First-principles data

With DFT-PBEsol, we obtain for Ca₄TeSeF₄ in No. 65 (under biaxial strain of +2% in the (001) plane) (remark: without LO-TO splitting) a highest zone-center phonon of 372 cm-1.